Calculated properties

DD-RSH-CAM predicts that Li replacing Ge in zinc-blende GeSi (remark: this charge state isn't settled) has a distance from the Li atom to its nearest neighbour, Ge (charge +1) of 2.50 Å and a displacement of the Li atom from the lattice site (charge +1) of 2.27 Å.